Task: estimate the MACE-MPA-0 (machine-learned potential) result for TiNb5W2Al4 [I4mm] (+2.4% shear strain between [110] and [001]).
Answer: τ_shear 1.874 GPa

Q: What does GAM give for rhombohedral Al1 As3 Ga3 Sb1 [R3m] (shear strain of +3.6% between the [0001] and [1-100] directions)?
A: The τ_shear is 1.191 GPa.